compound  space group  system  method  remark  result
Ni3GeSe4  #121  -  SG4  -  DOS near E_F (about ±0.2 eV) 0.735 states/eV per atom
LaScPd2Ga2  #164  (10-10) slab, 3.8 Å thin film  vdW-DF  doubtful  DOS near E_F (about ±0.2 eV) 1.206 states/eV per atom
Np2Rh2In  #127  (100) slab, 3.7 Å thin film  HISS  -  DOS near E_F (about ±0.2 eV) 0.375 states/eV per atom; spin polarization near the Fermi level -2.77 %
ordered Ba0.5Ca0.5  #129  (101) slab, 8.3 Å thin film  r²SCAN+SOC  -  DOS near E_F (about ±0.2 eV) 1.534 states/eV per atom
V3Mo  #63  (010) slab, 12.6 Å thin film  r²SCAN+SOC  -  DOS near E_F (about ±0.2 eV) 1.351 states/eV per atom
TiCu3O4  #8  -  DFT (r2SCAN)  -  DOS near E_F (about ±0.2 eV) 0.507 states/eV per atom
Co4PdNi  #156  -  SOGGA  -  DOS near E_F (about ±0.2 eV) 0.883 states/eV per atom; spin polarization near the Fermi level -61.94 %; maximum local spin moment 1.738 μ_B
HfTi5In6  #71  (001) slab, 12.6 Å thin film  HSE12  -  DOS near E_F (about ±0.2 eV) 0.605 states/eV per atom
Hf2Co3Ge  #194  (10-10) slab, 12.9 Å thin film  optPBE-vdW  -  DOS near E_F (about ±0.2 eV) 0.924 states/eV per atom
MgY2Au  -  thin film exposing the (110) face, approximately 8 Å thick, with Cu on the outermost Au sites  hybrid DFT (HSE06)  doubtful  DOS near E_F (about ±0.2 eV) 0.710 states/eV per atom
Sr4Ca3Zn2  #12  (010) slab, 6.3 Å thin film  HSEsol  -  DOS near E_F (about ±0.2 eV) 0.864 states/eV per atom
HfPd4In3  #139  -  DFT (r2SCAN)  -  DOS near E_F (about ±0.2 eV) 0.245 states/eV per atom
Mo4Cr3  #139  (100) slab, 7.5 Å thin film  DFT (r2SCAN)  -  DOS near E_F (about ±0.2 eV) 0.950 states/eV per atom
SrFeN2  #14  (001) slab, 12.3 Å thin film  DFT-PBEsol  -  DOS near E_F (about ±0.2 eV) 0.514 states/eV per atom
Pd2NiF8  #12  (100) slab, 8.9 Å thin film  DFT-PBEsol  not the ground state  DOS near E_F (about ±0.2 eV) 0.384 states/eV per atom; maximum local spin moment 0.838 μ_B
Hf2NiSi2  #127  (100) slab, 9.2 Å thin film  HISS  -  DOS near E_F (about ±0.2 eV) 0.335 states/eV per atom